Calculated properties

Formula	Symmetry	Functional	Extinction coefficient k at 193 nm	Optical birefringence (extraordinary minus ordinary)
HgRbTlTe	F-43m	PBEsol	1.115	0.000